{"formula": "α-BeO", "case": "Be vacancy paired with H at an interstitial site, charge 0, C1 symmetry, local vibrational mode: the only one, mainly a stretch of O-H", "xc": "HSE06 at r2SCAN's lattice", "harmonic wavenumber ν̃ [cm-1]": 3364}
{"formula": "gaseous Ru(vtms)(CO)4⁻", "case": "doublet, anion of: tetracarbonyl(vinyltrimethylsilane)ruthenium", "xc": "ωB97X-D3(BJ)", "zero-point vibrational energy (ZPVE) [eV]": 5.106}
{"formula": "β-Si3N4(0001) with NH2 and NH coverages of 6.0 and 6.0 nm⁻²", "case": "band of the Hf-N stretch of NH2 bonded to Hf (the higher in wavenumber of 2 such; one mode per cell) at the reacting site after the step N-HfCl2(NH2)* + NH3 → N-HfCl(NH2)2* + HCl (earlier: HfCl4 binds at N-H and loses Cl as HCl, then NH3 replaces the grafted group's Cl with NH2, releasing HCl), 1.5 nm² cell", "xc": "r2SCAN+rVV10", "remark": "such values missed their lab check in r2SCAN+rVV10; the product may have lower forms; less sure, as it couples to atoms that were held", "band position (harmonic approximation) [cm-1]": 545}
{"formula": "SiF4/Mo3Si(110) (Si-terminated, Si precoverage 14.8 nm⁻²)", "case": "1.35 nm² cell", "xc": "RPBE//rev-vdW-DF2", "remark": "the same calculation in rev-vdW-DF2 missed its lab check on clean surfaces; the layer has a lower arrangement that the search missed", "adsorption energy ΔE_ads (exothermic negative) [eV]": 0.12, "weakening of adsorption relative to the clean surface (positive if weaker) [eV]": 0.02}
{"formula": "HBr on GaN(10-10) with every top Ga capped by one NH2 and every top N capped by one H", "case": "coverage 1.01 per nm², intact", "xc": "RPBE-D3//r2SCAN+rVV10", "remark": "not checked against measurements; at best metastable, as a reacted form is lower in r2SCAN+rVV10", "adsorbate binding energy Eb (more negative = stronger binding) [eV]": -0.27}
{"formula": "an extra Ti atom in amorphous Ta4N5", "case": "relaxed from the largest voids, mean over sites", "xc": "PBEsol on r2SCAN geometries", "remark": "the same calculation in r2SCAN missed its lab check; a learned potential made the glass; some hops end in hardly any well; an estimate, as the glass settled further at some sites; single hops understate the barrier to diffusion", "E_sol at the TS of the minimum-barrier hop (vs. bulk Ti) [eV]": -0.35}
{"formula": "an N vacancy with added H near the interface of SiO2 on GaN(1-100)", "case": "0.5 Å into the GaN from interface 1", "xc": "HSE06", "remark": "one site in one model; the defect moves or rebonds away from this site; includes a wider rearrangement of the stack; its depth differs with its charge; not checked against measurements", "reaction energy ΔE of passivation by atom exchange with H2 molecules, for a Fermi level in the middle of the GaN band gap (ΔE < 0 if exothermic) [eV]": -0.37}
{"formula": "amorphous indium zinc oxide with an atomic In:Zn ratio of 5:1", "case": "O atom (bonded to 2 In and 2 Zn; 3.33 Å from the defect) at interstitial H (charge +1; as a hydroxyl; nearest metals In at 2.6 Å, In at 2.6 Å, In at 2.6 Å, In at 2.8 Å and Zn at 2.8 Å)", "xc": "r2SCAN", "remark": "such values missed their lab check; a learned potential made the glass; includes a lasting rearrangement of the glass", "¹⁷O QCC (C_Q) [MHz]": 2.47, "asymmetry parameter η of the electric field gradient tensor": 0.82}
{"formula": "α-Al2O3", "sg": "R-3c", "case": "Cl on O's site next to Y on Al's site, charge 0, spin 1/2, about C1 symmetry, nucleus: O with 3 Al at 1.79 to 1.90 Å and 1 Y at 2.09 Å, 2.09 Å from the atom with the most spin", "xc": "DD-PBE0 on HSE06 geometries", "remark": "this charge is never the stable one", "a_iso(¹⁷O) [MHz]": 0.77, "anisotropic ¹⁷O hyperfine coupling constant b (A∥ = a + 2b) [MHz]": -4.42, "¹⁷O quadrupole coupling constant [MHz]": 3.30, "N↑ − N↓ in the atom's Voronoi cell [electrons]": 0.052}
{"formula": "4H-SiC", "case": "As atom occupying a Si lattice site paired with a B atom occupying a C lattice site, 4H polytype, charge +1, spin 1/2, on the quasi-cubic site of C and the quasi-cubic site of Si, about C1 symmetry, nucleus: Si with 3 C at 1.88 to 1.89 Å and 1 B at 1.93 Å, 1.93 Å from the atom with the most spin", "xc": "DD-PBE0 on HSE06 geometries", "remark": "probably depends on the cell's size; the isotropic part lacks core polarization", "isotropic ²⁹Si hyperfine parameter A_iso [MHz]": 16.2, "A_dip(²⁹Si) (A∥ = A_iso + 2A_dip) [MHz]": 0.32}
{"formula": "gas-phase oxidative addition of H2O to the iridium complex Ir(hfac)(CO), yielding IrH(hfac)(OH)(CO)", "case": "hfac: hexafluoroacetylacetonate", "xc": "r2SCAN-D4//ωB97X-D3(BJ)", "remark": "the same calculation in ωB97M-V missed its lab check on activation energies", "enthalpy barrier at 298 K with respect to the free reactants on the singlet potential energy surface [kJ/mol]": -72.8}
{"formula": "MgO", "sg": "Fm-3m", "case": "N migration by the vacancy mechanism, path: the lowest for long-range travel, on O's site, paired with a vacancy of O, charge -1", "xc": "HSE06", "remark": "a rival form or path lies close; not checked against measurements", "pressure derivative of the migration barrier, dE_m/dP [Å3]": 9.1, "rate of change of the diffusion barrier with equibiaxial tensile strain in the (001) plane, lowest value over orientations [meV/%]": -231, "dE_m/dε for in-plane biaxial strain, (001) plane (ε > 0 in tension, max. over orientations) [meV/%]": -79, "lower limit over orientations of the slope of hopping barrier versus tensile strain, uniaxial loading along [110] [meV/%]": -205, "max. dE_m/dε over orientations (uniaxial stress ∥ [110], tensile ε > 0) [meV/%]": -15}